Q: What does DFT (PBE) give for orthorhombic Ta$_{2}$TiC$_{3}$ (space group Immm, No. 71) (-1.5% biaxial (010) strain at constant perpendicular cell length)?
A: The density of states within about 0.2 eV of the Fermi level is 0.299 states/eV per atom, the energy relative to the unstrained cell is 12.62 meV/atom and the mean in-plane stress, positive in tension is -12.84 GPa.

Q: What does DFT (PBEsol) give for B2 RuAl (space group Pm$\bar{3}$m, No. 221) (at the lattice parameters of RuGa)?
A: The density of states within about 0.2 eV of the Fermi level is 0.839 states/eV per atom and the mean Fermi velocity is 5.331 10⁵ m/s.

Q: What does DFT (r2SCAN) give for hexagonal MnFe$_{3}$ (space group P$\bar{6}$m2, No. 187)?
A: The density of states within about 0.2 eV of the Fermi level is 1.167 states/eV per atom and the energy relative to the C2/m structure is -84.58 meV/atom.

Task: estimate the DFT (r2SCAN) result for trigonal CSi$_{3}$ (space group P3m1, No. 156).
Answer: density of states within about 0.2 eV of the Fermi level 0.122 states/eV per atom

Q: What does DFT (PBEsol) give for A15 Ta3Si (space group Pm-3n)?
A: The density of states within about 0.2 eV of the Fermi level is 1.044 states/eV per atom.

Q: What does GFN1-xTB (tight binding) give for a sheet of NbSe2 (-1.2% biaxial strain in its plane)?
A: The density of states within about 0.2 eV of the Fermi level is 1.635 states/eV per atom, the energy relative to the unstrained cell is 1.483 meV/atom and the mean in-plane stress, positive in tension is -0.516 N/m.

Q: What does DFT (LDA) give for tetragonal Ni (space group I4/mmm, No. 139) (remark: doubtful)?
A: The density of states within about 0.2 eV of the Fermi level is 1.422 states/eV per atom and the spin polarisation near the Fermi level is -62.60 %.

Q: What does DFT (PBE) give for orthorhombic PtCoGeSi (space group Pmc2$_{1}$, No. 26) (-1.5% strain applied along the [100] axis)?
A: The density of states within about 0.2 eV of the Fermi level is 0.277 states/eV per atom, the energy relative to the unstrained cell is 1.258 meV/atom and the uniaxial stress, positive in tension is -1.471 GPa.

Task: estimate the PW91 result for trigonal HfWN$_{2}$ (space group P3m1, No. 156).
Answer: density of states within about 0.2 eV of the Fermi level 0.255 states/eV per atom and mean Fermi velocity 2.315 10⁵ m/s

Q: What does DFT (PBEsol) give for orthorhombic Fe$_{2}$NF$_{2}$Cl (space group Pmmm, No. 47) (at the lattice parameters of Ti$_{2}$NF$_{2}$Cl)?
A: The density of states within about 0.2 eV of the Fermi level is 0.773 states/eV per atom, the spin polarisation near the Fermi level is -22.54 % and the largest spin moment on one atom is 2.860 μB.

Task: estimate the PBE+D3(BJ) result for SnGePb4 (space group P3m1) (at 1.5 GPa).
Answer: density of states within about 0.2 eV of the Fermi level 0.206 states/eV per atom

Q: What does DFT (LDA) give for CsCl-type FeSi (remark: doubtful)?
A: The density of states within about 0.2 eV of the Fermi level is 0.247 states/eV per atom.